Calculated properties

Mn8Ga3Ge in Amm2 by DFT (r2SCAN) → avg. distance from Ga to its 9 NNs 2.644 Å